{"formula": "KAgTe", "sg": "P-6m2", "xc": "vdW-DF3-opt2", "volume [Å³ per atom]": 31.8}